Calculated properties

An In atom (bonded to 5 O at 2.04 to 2.27 Å) in amorphous InGaZnO₄ generated with a cooling rate of 270 K/ps (melt-quench model no. 8, without defects) was studied in r²SCAN (remark: such values missed their lab check, which had only other elements; a learned potential made the glass), where its ¹¹⁵In quadrupole coupling C_Q (eQV_zz/h) equals -277 MHz and its EFG asymmetry parameter η equals 0.57.